DFT results

r2SCAN+rVV10 gives cubic Cu(111) on trigonal CaSb2O6(11-20) (remark: this method failed a lab check: work of separation) a work of separation of 1.91 J/m².
r2SCAN+rVV10 gives cubic Al(100) on rhombohedral B(11-20) (remark: this method failed a lab check: work of separation) a work of separation of 2.66 J/m².
r2SCAN+rVV10 with HSE06 band edges gives the cubic CoAl(110)/monoclinic Al2O3(100) contact (remark: this method failed a lab check: a barrier's change between two metals on one substrate) an electron barrier of 2.75 eV and a hole barrier of 3.89 eV.
an optimally tuned hybrid gives Mg4TiN4 (Cmcm) a calculated band gap of 3.41 eV.
r2SCAN+rVV10 gives cubic Mo(110) on tetragonal Pd4S(100), coincidence cell 2 a work of separation of 4.75 J/m², a shortest distance across of 2.54 Å and a contact potential of -0.287 eV.
r2SCAN+rVV10 predicts that orthorhombic NiSi(111) on orthorhombic CuSe2(010) has a work of separation of 1.70 J/m², a shortest distance across of 2.33 Å and a contact potential of -0.457 eV.
r2SCAN+rVV10 gives LaRh6Sb4 (P-6m2) a magnetic moment of 0.00 μB per atom.
DFT-r2SCAN gives La on ZnTe(110) an interface energy of -4.09 J/m².
r2SCAN+rVV10 with HSE06 band edges predicts that cubic CdTe(110) on a cubic Li3NbO4(110) substrate has a valence offset (film less substrate) of 2.73 eV and a conduction offset (film less substrate) of -1.46 eV.
DFT-r2SCAN gives BaLaSi2 (Cmcm) a largest atomic moment of 0.08 μB, a magnetisation of 0.00 T and a size of the spin polarisation at Fermi level of 0.00 %.
r2SCAN+rVV10 predicts that P-3m1 La2O2S(0001) on Fd-3m Si(111), fit 3 has a shortest distance across of 1.69 Å.
r2SCAN+rVV10 gives orthorhombic NiSi(011) on rhombohedral YOF(0001) (remark: this method failed a lab check: work of separation) a work of separation of 0.443 J/m².
r2SCAN+rVV10 with HSE06 band edges gives P42/mnm TiO2(110) on P42/nmc HfO2(100) a valence offset (film less substrate) of 0.517 eV and a conduction offset (film less substrate) of -2.41 eV.
r2SCAN+rVV10 with HSE06 band edges predicts that the cubic ZrIr3(100)/cubic MgSe(100) contact, coincidence cell 2 (remark: this method failed a lab check: a barrier's change between two metals on one substrate) has an electron barrier of 0.550 eV and a hole barrier of 1.99 eV.
r2SCAN+rVV10 with HSE06 band edges gives the hexagonal La(0001)/cubic Ba2MgWO6(111) contact (remark: this method failed a lab check: a barrier's change between two metals on one substrate) an electron barrier of 0.205 eV and a hole barrier of 4.08 eV.
r2SCAN+rVV10 with HSE06 band edges predicts that tetragonal ZnCN2(110) on a cubic MgSe(100) substrate has a valence offset (film less substrate) of -1.31 eV and a conduction offset (film less substrate) of 1.07 eV.
r2SCAN+rVV10 predicts that tetragonal TaO2(100) on tetragonal CuGaSe2(103) has a shortest distance across of 1.94 Å and an interface dipole of -0.356 eV.
r2SCAN with HSE06 band edges predicts that TiSi2/Ge(110) has an electron barrier of 0.418 eV and a hole barrier of 0.235 eV.
r2SCAN+rVV10 with HSE06 band edges gives the cubic Au(100)/orthorhombic Sr3P4(010) contact (remark: this method failed a lab check: a barrier's change between two metals on one substrate) an electron barrier of 0.836 eV and a hole barrier of 0.664 eV.
r2SCAN+rVV10 with HSE06 band edges gives cubic NdPdBi(100) on a tetragonal BAsO4(100) substrate (remark: 4f levels left out) a valence offset (film less substrate) of 5.91 eV and a conduction offset (film less substrate) of -0.618 eV.
r2SCAN+rVV10 with HSE06 band edges gives Fm-3m SnTe(100) on Fd-3m Si(111), fit 2 a valence offset (film less substrate) of 0.546 eV and a conduction offset (film less substrate) of -0.315 eV. As measured, the interface of Si with SnTe has a valence band offset of 0.1 eV (SnTe's edge is the higher, film, 80 to 180 K, p-Si substrate, thin Te layer at interface, I-V activation energy).
r2SCAN+rVV10 predicts that hexagonal NbSe2(0001) on rhombohedral Te4O9(0001) has a shortest distance across of 3.26 Å and an interface dipole of 0.0629 eV.
r2SCAN+rVV10 gives cubic LuIr2(100) on rhombohedral Bi2Te2Se(0001) (remark: this method failed a lab check: work of separation) a work of separation of 1.85 J/m².
HSE06 + spin-orbit coupling predicts that In0.75Al0.25As0.875Sb0.125/AlAs0.125Sb0.875 on InP(001) has an electron barrier from the first layer into the second of 0.753 eV, a hole barrier from the first layer into the second of -0.222 eV, a calculated first layer's gap of 0.646 eV and a calculated second layer's gap of 1.18 eV.